Formula, Space group, System, Method, Remark, Formation energy per step-edge period [meV], Step formation energy β per unit length [meV/Å]
WSi₂, -, "surface step with line direction [11̄1] on the (110) plane, C11b structure, unreconstructed, one layer high, from the vicinal (4 3 -1) surface with terraces 13.7 Å wide, lowest-energy edge termination in PBEsol at midway chemical potentials, whose least coordinated atom is Si with 5 neighbours, stoichiometric", r2SCAN+rVV10 on rescaled PBEsol geometries, this method missed its lab check, 402, 89.1
Co, "Fm3̄m, #225", "loosely packed step along the [112̄] direction on the (111) facet, unreconstructed, one layer high, from the vicinal (132) surface with terraces 4.9 Å wide", LDA on rescaled PBEsol geometries, the same calculation in r2SCAN+rVV10 missed its lab check, 1018, 242.6